fluorite-type CoSi2 in No. 225, external pressure of 6 GPa by SCAN → minimum optical phonon frequency ω_min at the Γ point (imaginary modes negative) 347.8 cm⁻¹
MoSn2 in I4/mmm by PBEsol → minimum optical phonon frequency ω_min at the Γ point (imaginary modes negative) 151.5 cm⁻¹
tetragonal NbO6Sr2Ti in No. 123, +3% (001) biaxial strain by r2SCAN → minimum optical phonon frequency ω_min at the Γ point (imaginary modes negative) 70.07 cm⁻¹
KNbH3 in Pm-3m by PBEsol → minimum optical phonon frequency ω_min at the Γ point (imaginary modes negative) 182.0 cm⁻¹